First-principles data

ωB97M-V//ωB97X-D3(BJ) predicts that the gas-phase dissociation TaO(OMe)⁻ → TaO⁻ + OCH3 (remark: not checked against measurements) has a fragmentation energy at 0 K of 4.83 eV.
r2SCAN+rVV10//rev-vdW-DF2 predicts that the reaction Mo(PhEt)* → Mo(cyclo[C(CHCH3)CHCHCHCHCH])* + H* on Mo(110) (PhEt: ethylbenzene) (remark: the same calculation in rev-vdW-DF2 missed its lab check) has a forward activation barrier from the adsorbed reactant of 0.41 eV.
rev-vdW-DF2//r2SCAN+rVV10 gives AlCl3 adsorbed on fluorinated bixbyite In2O3(111), with 3.4 bridging F per nm² (coverage 0.56 per nm², intact) (remark: not checked against measurements; a bond of the surface opens) an E_ad referenced to 0.5 Al2Cl6 of -1.77 eV.
r2SCAN-D4//ωB97X-D3(BJ) gives the reactant complex of the gas-phase ligand exchange AlCl3 + Al(N(CH3)2)3 → Al(N(CH3)2)Cl2 + Al(N(CH3)2)2Cl (singlet) (remark: not checked against measurements) a H_rel (298 K, separated reactants as zero) of -44.4 kJ mol⁻¹.
hybrid DFT (HSE06) gives interstitial Ti in GeSi3 in P-4m2 (an ordered alloy) (remark: a lower state may be missing; a further charge may be stable; this method missed its lab check) a lowest stable defect charge state of 0.00 e.
LAK on r2SCAN geometries gives an In atom (with a share of the trapped electrons; neighbours O at 2.08, 2.16 and 2.20 Å; nearest metal Zn at 2.57 Å; 4.0 Å from the defect) at interstitial H (charge -1; as a hydroxyl; nearest metals Zn at 2.2 Å, Zn at 2.3 Å, Zn at 2.4 Å, Zn at 2.6 Å and In at 2.8 Å) in amorphous InZnO_x (In/Zn = 1/3) (remark: such values missed their lab check, which had only other elements; a learned potential made the glass; it may ionize in a larger cell; metals trap two of the electrons, and in HSE06 such forms are almost never as stable as charge +1) a C_Q(¹¹⁵In) of -409 MHz and an EFG tensor asymmetry of 0.58.
r2SCAN+rVV10 predicts that wurtzite AlN with Ca on 12.5% of the cation sites and Ti on 12.5% of the cation sites (stress-free, one quasi-random Al36Ca6Ti6N48 cell) has a v_L along c at constant D of 9.41 km s⁻¹.
PBEsol on HSE06 geometries predicts that Au on Si's site next to N on Si's site in diamond cubic Si in Fd-3m (charge -1, spin 1/2, about Cs symmetry, nucleus: Si with 3 Si at 2.31 to 2.35 Å and 1 Au at 2.38 Å, 2.38 Å from the atom with the most spin, mean of 2 alike) (remark: the isotropic part lacks core polarization) has an isotropic hyperfine interaction with the ²⁹Si nucleus of -75.2 MHz and an axial component b of the ²⁹Si hyperfine tensor (A∥ = a + 2b) of -16.7 MHz.
PBE0-D3(BJ)/SMD//B3LYP-D4 gives the aqueous cleavage of the Si-O bond of SiF3-OPO(OH)2 (a cluster model of phosphosilicate glass) by acid hydrolysis with H3O⁺ (3 further explicit waters, etchant at 1 mol/L, associative path) (remark: this method missed its lab check; in ωB97M-V/SMD it lies below a neighboring minimum, so is no barrier from that side; probably too high, as the hydronium must stay beside the bond) a Gibbs free energy change from the isolated reactants to the second transition state (involving 2 H transfers) at 25 °C of 4.8 kJ mol⁻¹.
r2SCAN+rVV10//rev-vdW-DF2 gives CH2CHO(ads) on W(110) (remark: the same calculation in rev-vdW-DF2 missed its lab check) an E_f [CH4(g)/H2O(g)/H2(g) reference] of 0.57 eV.
RPBE//rev-vdW-DF2 gives the reaction Ta(N(CH3)2)2(NH3)* → Ta(N(CH3)2)2(NH2)* + H* on N-terminated ε-TaN(10-11) (remark: this method puts whole depositions too far uphill) a reaction energy for separately adsorbed reactants and products of -1.49 eV.
rev-vdW-DF2//r2SCAN+rVV10 gives the removal of one surface atom as H2O(g) on initially clean (0001) facet of α-phase Al2O3 with HF adsorbed to a surface density of 15.3 × 10¹⁴ molecules/cm² (1.37 nm² cell) (remark: not checked against measurements; a rebuilt layer, which a real surface needn't reach; an upper bound) a lowest removal energy found among the sites, with any ligands supplied by the surface of 2.49 eV.
DFT (r2SCAN) predicts that an ordered substitutional alloy with Zn occupying 1/8 of the Ga sites in GaAs in F-43m, no. 216 (neutral Ga7ZnAs8 cell of symmetry F-43m, in shear on (111) along [11-2], other stresses relaxed) has a separation of the zinc–arsenic neighbours most extended by the load when sheared to 0% strain of 2.426 Å, a separation of the zinc–arsenic neighbours most extended by the load when sheared to 1.4% strain of 2.426 Å, a separation of the zinc–arsenic neighbours most extended by the load when sheared to 3.5% strain of 2.427 Å, a separation of the zinc–arsenic neighbours most extended by the load when sheared to 7% strain of 2.431 Å, a separation of the zinc–arsenic neighbours most extended by the load when sheared to 10.5% strain of 2.439 Å and a separation of the zinc–arsenic neighbours most extended by the load when sheared to 14% strain of 2.448 Å.
scalar-relativistic Hartree-Fock predicts that an isolated pair of neutral Kr and Zr atoms (lowest electronic state found, classical scattering by the repulsive part of the potential, by centre-of-mass energy) (remark: not checked against measurements) has a σ_MT(E = 100 eV) of 5.20 Å², a σ_MT(E = 300 eV) of 3.10 Å², a σ_MT(E = 1000 eV) of 1.58 Å² and a σ_MT(E = 3000 eV) of 0.829 Å².
rev-vdW-DF2 predicts that Al(CH3)2Br adsorbed on Al3Sc(111) exposing both Al and Sc atoms (remark: some starts fell apart, so it may be short-lived) has a shortest aluminum-aluminum bond from adsorbate to surface of 2.94 Å, a closest Al(ads)–Sc(surf) contact of 3.26 Å, a closest Br(ads)–Sc(surf) contact of 2.71 Å, an aluminum–bromine bond length in the adsorbate of 2.47 Å and an aluminum–carbon bond length in the adsorbate of 1.98 Å.
r2SCAN+rVV10 gives the reaction Al-N + NH3 → Al-NH2 + H-N of one molecule with one Al-N bond in a-AlN (at one 1.86 Å bond picked for a low transition state, with the attacked Al bonded to 4 N, and the leaving N to 4 Al at angles of 86°, 107° and 162° to the bond, with the molecule beside it, before it reacts) (remark: a learned potential made the glass; other bonds change too) a net Bader charge of the aluminum atom under attack of 2.40 e, a Bader charge of the leaving nitrogen of -2.36 e, a q_Bader(N of the molecule) of -1.55 e and a transferred-H Bader charge of 0.50 e.
scalar-relativistic MP2 gives an isolated neutral Ni–In atom pair (lowest electronic state found, relative to the separate atoms) (remark: not checked against measurements) an interaction potential at an internuclear distance of 1.4 Å of 22.10 eV and an interaction potential at an internuclear distance of 2.2 Å of -2.385 eV.
PBE0-D3(BJ)//ωB97X-D3(BJ) gives the gas-phase dissociative electron attachment e⁻ + SnMe2Br2 → SnMe2Br⁻ + Br (remark: not checked against measurements) a thermochemical onset at 0 K of 1.19 eV.
rev-vdW-DF2 gives ZnCl2(ads) on Ir(111) (remark: this method missed its lab check on binding energies) an adsorption free energy in the harmonic approximation at 200 °C and 10 Pa of -0.58 eV, an adsorption free energy in the harmonic approximation at 300 °C and 10 Pa of -0.34 eV and an adsorption free energy in the harmonic approximation at 400 °C and 10 Pa of -0.11 eV.
HSE06-D3(BJ) on r2SCAN+rVV10 geometries predicts that 2L MoS2 (3R, AbA/BcB) (under a vertical pressure of 4 GPa, sites lettered from the bottom, anions in capitals) (remark: not checked against measurements) has a potential step ΔV (upper minus lower vacuum) of -99.7 mV.
DFT (r2SCAN) gives C substituting for Si at the coincidence interface of Si-terminated CoSi2(111) with Ti(0001) (substituting for Si 0.9 Å from the interface plane, one solute atom per 0.86 nm², matched at 7:12 surface cells, rotated by 10.9°, Ti strained by -2.2% and -2.2%) (remark: not checked against measurements; an idealized interface, with no sites tried inside the Ti; the partner has distorted; the host has moments that may be an artifact; the interface was relaxed in a higher electronic state) an energy of the segregated solute minus that of the solute on a substitutional site in bulk CoSi2 of -2.03 eV.
ωB97X-D3(BJ) predicts that gaseous CuI2⁻ (singlet, anion of: copper diiodide) has a Hirshfeld charge on Cu of 0.08 e and a Hirshfeld charge per I atom of -0.54 e.
r2SCAN+rVV10 gives wurtzite ZnO with Mg on 50% of the cation sites ((0001) film at -1% biaxial strain, one quasi-random Zn24Mg24O48 cell) (remark: not checked against measurements) a low-frequency dielectric constant for E ⊥ c, clamped cell of 6.60 and a static relative permittivity ε_r along c at constant strain of 7.48.
r2SCAN+SOC + Boltzmann transport with a constant relaxation time gives hexagonal InTaS2 in P6_3/mmc, no. 194 (r2SCAN structure) (remark: the same calculation in r2SCAN missed its lab check on Hall coefficients for a constant mean free path; without dispersion, so weakly bound layers or chains may lie too far apart; so anisotropic that a polycrystal's value can lie far from the mean) a low-field Hall coefficient R_0 for H ∥ a at T = 295 K of 1.16 ×10⁻¹⁰ m³/C, a normal Hall coefficient at 295 K in a weak magnetic field parallel to c (negative for n-type conduction) of -2.55 ×10⁻¹⁰ m³/C and a directionally averaged low-field Hall coefficient R_0 at T = 295 K of -0.075 ×10⁻¹⁰ m³/C.
r2SCAN+rVV10 gives one Cu atom on free-standing monolayer h-BN with a 21.8° tilt boundary of pentagons and heptagons, with B-B bonds (at the transition state for passing through) a distortion energy of the sheet of 5.78 eV.
RPBE predicts that the Al vacancy on Al-terminated C2/m CuAl(110) (ideal cut, lowest-energy termination, cell with β = 125°) (remark: the same calculation in r2SCAN missed its lab check on pure metals' adatoms; a lower form of the defect may exist; this ideal face wouldn't be stable in equilibrium; the path runs obliquely to this direction) has a migration energy E_m for motion along [1-10] of 0.69 eV, an activation energy for diffusion along [1-10] (formation + migration), stoichiometric crystal at 300 °C of 0.91 eV, a migration energy barrier transverse to [1-10] of 0.69 eV and an E_a of diffusion ⊥ [1-10], formation energy included, stoichiometric crystal at 300 °C of 0.91 eV.
DFT (r2SCAN) gives gadolinium- and scandium-doped Pca2_1 HfO2 with the two dopants on 6.25% and 6.25% of the cation sites respectively and 3.12% of the O sites vacant for charge compensation (stress-free, one quasi-random Hf28Gd2Sc2O62 cell) a tr(ε^S)/3 (static, relative) of 21.8, a static dielectric tensor component ε_11 at fixed strain, with 1 along the long axis a of 19.4, a low-frequency dielectric constant along [010], clamped cell of 22.4 and an ε_cc(0) at fixed strain, c being the polar axis of 23.5.
r2SCAN-D4//ωB97X-D3(BJ) gives the appearance of Cl⁺ from gaseous CoCl2Br under electron impact (co-products: CoClBr + 2 e⁻) (remark: not checked against measurements) a thermochemical onset at 0 K of 15.60 eV.
transition-state theory on optB88-vdW//r2SCAN+rVV10 predicts that the reaction [C4H12NSi]* + Ru(tmm)(CO)3 → [C4H12NSi]Ru(tmm)(CO)2* + CO (Ru(tmm)(CO)3 = tricarbonyl(trimethylenemethane)ruthenium) at a full inhibitor layer of bis(dimethylamino)dimethylsilane (bound by SiMe2(NMe2)2 + H* → SiC4H12N* + C2H7N; 1.4 per nm²), less one molecule per cell, on Cu native-oxide surrogate, Cu2O(100) with 5.6 bridging OH per square nanometer (1.43 nm² cell, gas at 10 Pa) (remark: not checked against measurements; an unconfirmed saddle; with estimated vibrations) has a log10 of the net rate per site in s⁻¹ at 150 °C, ignoring competing reactions of -17.5, a log10 of the net rate per site in s⁻¹ at 250 °C, ignoring competing reactions of -14.3 and a log10 of the net rate per site in s⁻¹ at 350 °C, ignoring competing reactions of -12.1.
PBEsol + dilute-defect thermodynamics predicts that V_{Al} in cubic ScAl in Pm-3m, no. 221 (remark: not checked against measurements) has an E_f,eff (low T, stoichiometric composition) of 1.00 eV.
r2SCAN+rVV10 gives HNEtMe adsorbed on bare Rh(111) (coverage 1.01 per nm², intact) a deformation energy of the surface of 0.09 eV, an adsorbate preparation energy of 0.11 eV, an interaction energy of adsorbate and substrate frozen in their adsorbed geometries of -1.85 eV and a nonlocal dispersion contribution to the adsorption energy of -0.49 eV.
r2SCAN-D4//ωB97X-D3(BJ) predicts that the reactant complex of the gas-phase reaction Si(CH3)2(N(CH3)2)2 + Si(OH)2(OSiH3)2 → Si(CH3)2(N(CH3)2)(OSi(OH)(OSiH3)2) + HN(CH3)2 (singlet; second reactant: a molecular model of a geminal silanol; surface modeled: silica) (remark: not checked against measurements) has a H_rel (298 K, separated reactants as zero) of -56.0 kJ mol⁻¹.